First-principles data

Task: estimate the r2SCAN meta-GGA result for Ge on Zn's site in wurtzite ZnO [P63mc] (charge +2).
Answer: distance between Ge and its 4 nearest O neighbours 1.80 angstrom and stretching force constant between germanium and each of its 4 nearest oxygen atoms 17.9 eV/Å²